Calculated properties

Crystal & Symmetry & Theory & Result \\
\hline
Mg$_3$Ga$_{11}$ & Immm, #71 & r²SCAN & imaginary part of the dielectric constant due to interband transitions at 3 eV 13; imaginary part of the dielectric constant due to interband transitions at 5 eV 2.3 \\
La$_4$GaTe$_2$Se & P2/m, #10 & r²SCAN+rVV10 & imaginary part of the dielectric constant due to interband transitions at 0.5 eV 18; imaginary part of the dielectric constant due to interband transitions at 0.75 eV 23; imaginary part of the dielectric constant due to interband transitions at 1 eV 18; imaginary part of the dielectric constant due to interband transitions at 1.25 eV 14; imaginary part of the dielectric constant due to interband transitions at 1.5 eV 8.7; imaginary part of the dielectric constant due to interband transitions at 2 eV 6.8 \\
ZrTiSi4 & Amm2 & r²SCAN & imaginary part of the dielectric constant due to interband transitions at 0.5 eV 65; imaginary part of the dielectric constant due to interband transitions at 0.75 eV 37; imaginary part of the dielectric constant due to interband transitions at 1 eV 29; imaginary part of the dielectric constant due to interband transitions at 1.25 eV 24; imaginary part of the dielectric constant due to interband transitions at 1.5 eV 23; imaginary part of the dielectric constant due to interband transitions at 2 eV 23 \\
YMg$_{11}$Zn & C2/m, #12 & r²SCAN & imaginary part of the dielectric constant due to interband transitions at 0.5 eV 108; imaginary part of the dielectric constant due to interband transitions at 0.75 eV 72; imaginary part of the dielectric constant due to interband transitions at 1 eV 59; imaginary part of the dielectric constant due to interband transitions at 1.25 eV 52; imaginary part of the dielectric constant due to interband transitions at 1.5 eV 40; imaginary part of the dielectric constant due to interband transitions at 2 eV 22 \\
ordered AgIn$_{0.5}$Ga$_{0.5}$ & R$\bar{3}$m, #166 & r²SCAN & imaginary part of the dielectric constant due to interband transitions at 0.5 eV 67; imaginary part of the dielectric constant due to interband transitions at 0.75 eV 37; imaginary part of the dielectric constant due to interband transitions at 1 eV 27; imaginary part of the dielectric constant due to interband transitions at 1.25 eV 18; imaginary part of the dielectric constant due to interband transitions at 1.5 eV 13; imaginary part of the dielectric constant due to interband transitions at 2 eV 13 \\
TaNbGaC & P-3m1 & r²SCAN & imaginary part of the dielectric constant due to interband transitions at 0.5 eV 29; imaginary part of the dielectric constant due to interband transitions at 0.75 eV 26; imaginary part of the dielectric constant due to interband transitions at 1 eV 23; imaginary part of the dielectric constant due to interband transitions at 1.25 eV 22; imaginary part of the dielectric constant due to interband transitions at 1.5 eV 21; imaginary part of the dielectric constant due to interband transitions at 2 eV 16 \\
Sr$_2$GaGeAs & P2$_1$/m, #11 & r²SCAN+rVV10 & imaginary part of the dielectric constant due to interband transitions at 0.5 eV 0.02; imaginary part of the dielectric constant due to interband transitions at 0.75 eV 0.52; imaginary part of the dielectric constant due to interband transitions at 1 eV 8.6; imaginary part of the dielectric constant due to interband transitions at 1.25 eV 15; imaginary part of the dielectric constant due to interband transitions at 1.5 eV 13; imaginary part of the dielectric constant due to interband transitions at 2 eV 9.7 \\
Ba$_2$CaPt$_4$Sb$_3$ & P$\bar{4}$m2, #115 & r²SCAN+rVV10 & imaginary part of the dielectric constant due to interband transitions at 0.5 eV 30; imaginary part of the dielectric constant due to interband transitions at 0.75 eV 26; imaginary part of the dielectric constant due to interband transitions at 1 eV 21; imaginary part of the dielectric constant due to interband transitions at 1.25 eV 17; imaginary part of the dielectric constant due to interband transitions at 1.5 eV 14; imaginary part of the dielectric constant due to interband transitions at 2 eV 13 \\